r2SCAN run on Hf2GaAl [P21/c] finished: transport spin polarization (negative if minority spins dominate) = 0.00 %, minimum directional plasma frequency = 2.23 eV, free-carrier plasma frequency along the direction where it is highest = 2.94 eV, ρ × λ = 25.5 10⁻¹⁶ Ω m², resistivity × electron MFP, best axis = 21.9 10⁻¹⁶ Ω m², worst-axis ρλ product = 36.3 10⁻¹⁶ Ω m²
r2SCAN run on GdBaB4C4 [P4/mbm, no. 127] finished: formation energy from the elements = -0.45 eV per atom
r²SCAN+U, with faces that a learned potential relaxed and DFT didn't run on CrGa3O6 [P21/m, no. 11] finished: energy of formation of a 5 nm nanocrystal based on surface slabs optimised with an ML potential instead of DFT = -2.116 eV per atom
r²SCAN+rVV10 run on Y(O2)(OH)·3H2O [P21/m] finished: mass density = 2.55 g/cm3, E_hull (compound itself excluded from the hull) = 94 meV per atom, crystal binding energy relative to isolated atoms = 4.13 eV per atom
r²SCAN+U+rVV10 run on Ni2TiO4 [Fd-3m], (100) surface (remark: about 1.1 eV less on a face of like energy) finished: CBM depth below vacuum (semi-local functional) = 4.11 eV, VBM depth below vacuum (semi-local functional) = 7.01 eV
the study of a defect (r²SCAN+rVV10, against HSE06's band edges) run on BiCa3I3 [Pmmm, no. 47], hydrogen interstitial finished: formation energy of H_i⁺ at the VBM = 1.23 eV
HSE06 run on BiIn32P31 [P-43m, no. 215] finished: calculated E_gap = 1.24 eV
r2SCAN run on Be6Mo6WB8(20-21) surface [P63/m, no. 176] finished: γ_surf = 2.74 J/m²
HSE06+D3 run on Bi4CuNiMg2Dy2 [R3m, no. 160] finished: formation energy from the elements = -0.61 eV per atom
r²SCAN+rVV10 run on TiSeS(10-12) surface [P63mc, no. 186] (remark: may be polar) finished: γ_surf = 0.66 J/m²
RPA, on RPBE's structures run on Pd3BiSbTe2 [P3m1], (0001) surface, sites: 1 finished: RPA adsorption energy of O = 1.27 eV, RPA adsorption energy of OH = 0.57 eV, RPA adsorption energy of O relative to that of OH = 0.70 eV
r2SCAN run on pyrochlore Rh2Tl2O7(111) surface, slab: large finished: E_ads of OH (r2SCAN) = 0.45 eV, E_ads of OOH (r2SCAN) = 3.39 eV, r2SCAN adsorption energy difference (OH minus OOH) = -2.94 eV